DFT results

Crystal & Space group & Theory & Result \\
\hline
orthorhombic La$_{2}$In$_{3}$ & No. 43 & DFT (r2SCAN) & nearest-neighbour In–In distance 3.02 Å; La–In nearest-neighbor distance 3.34 Å \\
Sr2Co4GaSi3 & P4mm & DFT (r2SCAN) & avg. Bader vol. (Sr) 17.6 Å3; avg. Bader vol. (Co) 15.1 Å3; avg. Bader vol. (Ga) 18.6 Å3; avg. Bader vol. (Si) 18.2 Å3 \\